DFT results

trigonal Pd2IrTe6 (P-31m) / r2SCAN+rVV10 / elastic constant (C11): 133 GPa / elastic constant (C12): 57.2 GPa / elastic constant (C13): 37.7 GPa / elastic constant (C33): 72.0 GPa / elastic constant (C44): 25.6 GPa / elastic constant (C15): 8.4 GPa